First-principles data

crystal, system, method, remark, "Rh 3d5/2 BE (vs. E_F, one-point calibration to experiment) [eV]", Rh 3d5/2 relative binding energy (substrate line set to zero) [eV], initial-state term of ΔE_B(Rh 3d5/2) relative to the substrate line [eV], final-state component of the Rh 3d5/2 CLS (referenced to the substrate line) [eV]
adsorbate-free Rh (111) facet, "surface Rh atom (bonded to H and 9 Rh, and to Si of the adsorbate; 0.1 Å above the adsorbate-free surface's top heavy atom) beside intact adsorbed SiH(NMe2)3, coverage 1.01 per nm²", r2SCAN ΔSCF on r2SCAN+rVV10 geometries, "its lab check passed, but had no case like this; partly dissociated, with a bond stretched by over 18%; at best metastable, as a reacted form is lower", 307.20, -0.02, -0.23, 0.21